DFT results

Crystal & Symmetry & System & Functional & Remark & Surface energy [J/m2] \\
\hline
(001)-oriented Al$_{6}$Co surface & C2/m & 12.7-Å-thick slab & r²SCAN & doubtful: it includes the strain energy of another functional's geometry & 1.0 \\
(11$\bar{2}$0)-oriented Al$_{3}$As$_{4}$Ga$_{2}$Sb surface & R3m & 4.1-Å-thick slab & PBE+D3 & doubtful: it includes the strain energy of another functional's geometry & 0.7 \\
(100)-oriented N$_{5}$Sc$_{4}$Y surface & C2/m & 4.7-Å-thick slab & PET-OMat-S (machine-learned potential) & - & 2.9 \\
distrontium cuprate (Sr$_{2}$CuO$_{3}$) & Immm & (001)-oriented surface, 12.5-Å-thick slab & PET-MAD-S 1.6 (machine-learned potential) & - & 0.6 \\
(110)-oriented Al$_{2}$RhRu surface & P4/mmm & 10.5-Å-thick slab & r²SCAN & doubtful: it includes the strain energy of another functional's geometry & 2.4 \\
(10$\bar{1}$0)-oriented C$_{2}$HfSi surface & P6$_{3}$mc & 8.8-Å-thick slab & GGA-PBE & - & 1.5 \\
(010)-oriented Al$_{4}$TiW surface & Amm2 & 9.6-Å-thick slab & GGA-PBE & - & 1.7 \\
LiGaSSe & Pmn21 & (100) surface, 5.8 Å film & PET-OMat-S (machine-learned potential) & - & 0.3 \\
(11$\bar{2}$0)-oriented HgS$_{2}$Zn surface & R3m & 6.0-Å-thick slab & PET-OMat-S (machine-learned potential) & - & 0.3 \\
W2Mo & P-3m1 & (10-10) surface, 3.9 Å film & PET-OMAD-S (machine-learned potential) & - & 3.6 \\
(11$\bar{2}$0)-oriented AlPbZr$_{4}$ surface & P$\bar{6}$m2 & 10.0-Å-thick slab & GGA-PBE & doubtful: it includes the strain energy of another functional's geometry & 1.4 \\
Hf2CSi & Pmn21 & (100) surface, 6.4 Å film & r²SCAN+rVV10+SOC & doubtful: it includes the strain energy of another functional's geometry & 2.3 \\
HgMgTe2 & R3m & (11-20) surface, 6.9 Å film & LDA & doubtful: it includes the strain energy of another functional's geometry & 0.4 \\
(110)-oriented AuGeSc surface & F$\bar{4}$3m & 4.4-Å-thick slab & optB88-vdW & doubtful: it includes the strain energy of another functional's geometry & 1.4 \\
beta-Ge3N4 & P63/m & (0001) surface, 7.8 Å film & GGA-PBEsol & doubtful: it includes the strain energy of another functional's geometry & 2.1 \\
PtTe2 & P-3m1 & (10-10) surface, 7.0 Å film & GGA-PBEsol & - & 0.5 \\